With r²SCAN+U, we obtain for BiWO2 (R-3m) a NN W–O separation of 2.16 Å and a NN Bi–O separation of 2.39 Å. Calculations on a Sb-for-Sn substitution (Sb_Sn) in Ag₂SnTeSe₂ (Cmc2₁, No. 36) (in the growth that favours it most) with r²SCAN+rVV10 with HSE06 band edges yield a defect formation energy E^f for a mid-gap Fermi level of 0.61 eV. Calculations on a Sr-on-Ga antisite defect (Sr_Ga) in Sr₃Ga₂O₆ (I4/mmm, No. 139) with r²SCAN with HSE06 band edges yield a ZPL energy for electron capture by the 0 charge state of 1.91 eV, a reorganization energy for electron capture by the q = 0 defect of 1.21 eV, an average phonon energy for electron capture in charge state 0 of 51 meV, a lower bound on the Huang–Rhys factor S for electron capture in charge state 0 of 23.8, a classical energy barrier to non-radiative electron capture by the defect in charge state 0 of 0.10 eV and a peak emission energy Eem for electron capture at charge 0 (if radiative) of 0.69 eV. Calculations on the Ag₂Ni₂TeO₆(001) surface (C2/m, No. 12) (terminated by a half layer of Ag, with 3 O beneath, from the bulk band edges) with HSE06 hybrid DFT yield an ionization energy of 4.3 eV.